Simulation summary

SOGGA11 predicts that TiCoSi (space group P-62m) (remark: doubtful: the average over energy may be far from the value at the Fermi level itself, and can even change the other way) has a mean density of states in a window of roughly ±0.4 eV centred on E$_{F}$ of 0.711 states/eV per atom. r²SCAN+SOC predicts that ScCu8Sn3 (space group P3m1) has a mean density of states in a window of roughly ±0.4 eV centred on E$_{F}$ of 0.348 states/eV per atom. rMS-RPBEl predicts that Hf8C3N4 (space group C2/m) has a mean density of states in a window of roughly ±0.4 eV centred on E$_{F}$ of 0.236 states/eV per atom. LDA (VWN) predicts that Zr substituting for Hf in Hf2Ta2AlC3 (space group P63/mmc) (25% Zr) has a mean density of states in a window of roughly ±0.4 eV centred on E$_{F}$ of 0.260 states/eV per atom. DFT (PBEsol) predicts that neutral $\mathrm{V_{La}}$ (next to 3 Al and 4 Si) in AlLa$_{2}$Si (space group Amm2, No. 38) (48-atom supercell) has a mean density of states in a window of roughly ±0.4 eV centred on E$_{F}$ of 0.862 states/eV per atom. DFT (PBEsol) gives $\mathrm{Hf_{Ti}}$ in Co$_{3}$Ti$_{2}$Y (space group P4/mmm, No. 123) (substituted fraction x = 1/8) a mean density of states in a window of roughly ±0.4 eV centred on E$_{F}$ of 0.872 states/eV per atom, a spin polarization around the Fermi energy of -2.61 %, a net spin magnetic moment per cell of 1.548 Bohr magnetons and a largest local magnetic moment (spin contribution) of 0.306 Bohr magnetons. DFT-LDA gives Zr$_{4}$N$_{3}$ (space group C2/m, No. 12) a mean density of states in a window of roughly ±0.4 eV centred on E$_{F}$ of 0.382 states/eV per atom. MS0 predicts that AlAuNb (space group P6$_{3}$/mmc, No. 194) has a mean density of states in a window of roughly ±0.4 eV centred on E$_{F}$ of 0.650 states/eV per atom. r2SCAN meta-GGA gives neutral $\mathrm{V_{Hf}}$ (site 1 of 2) in TiZrHf$_{4}$N$_{6}$ (space group P3, No. 143) (36-atom supercell) a mean density of states in a window of roughly ±0.4 eV centred on E$_{F}$ of 0.267 states/eV per atom. DFT (PBEsol) gives ReFe$_{9}$Ge$_{8}$ (space group Cmmm, No. 65) (near pair) a mean density of states in a window of roughly ±0.4 eV centred on E$_{F}$ of 0.801 states/eV per atom, a spin polarization around the Fermi energy of -49.41 %, a net spin magnetic moment per cell of 22.46 Bohr magnetons, a largest local magnetic moment (spin contribution) of 1.541 Bohr magnetons and an E(pair) − E(isolated defects) of -1.296 eV. BEEF-vdW predicts that neutral $\mathrm{V_{S}}$ (site 2 of 7) in Mo$_{3}$NbS$_{7}$Se (space group Cm, No. 8) (24-atom supercell) has a mean density of states in a window of roughly ±0.4 eV centred on E$_{F}$ of 0.370 states/eV per atom. HSE06 hybrid DFT predicts that $\mathrm{Fe_{Mn}}$ (14-fold site) in NiCo$_{5}$Mn$_{4}$ (space group P4/mmm, No. 123) (doped with 25% iron) (remark: doubtful: the cell isn't fully relaxed) has a mean density of states in a window of roughly ±0.4 eV centred on E$_{F}$ of 0.281 states/eV per atom, a spin polarization around the Fermi energy of -14.56 %, a net spin magnetic moment per cell of 24.42 Bohr magnetons and a largest local magnetic moment (spin contribution) of 3.932 Bohr magnetons.